Simulation summary

- Na5Cl4Br (110) surface (C2/m, No. 12), 15.1 Å thick: DFT (LDA) ionization potential (IP) 6.57 eV
- Ba3SiO (001) surface (Pnma, No. 62), 11.1 Å thick: DFT-r2SCAN ionization potential (IP) 1.75 eV
- BaLaCuS3 (010) surface (P21/m, No. 11), 6.1 Å thick: DFT-PBEsol ionization potential (IP) 3.95 eV
- HgSnS (11-20) surface (P3m1, No. 156), 5.9 Å thick: DFT (LDA) ionization potential (IP) 5.13 eV
- Mg2AgAlS4 (100) surface (I-42m, No. 121), 11.3 Å thick: r²SCAN+rVV10 ionization potential (IP) 6.51 eV
- InSiO3 (11-20) surface (P-31m, No. 162), 4.8 Å thick: DFT-HSE06 ionization potential (IP) 8.03 eV
- titanium(III) chloride (C2/c, No. 15), free-standing 2D crystal, 2-layer-thick film: HSE06+D3(BJ) (remark: doubtful: this k-mesh is coarse for a metal) ionization potential (IP) 6.92 eV
- sodium gallate (110) surface (I-42d, No. 122), 7.3 Å thick: DFT (LDA) ionization potential (IP) 5.98 eV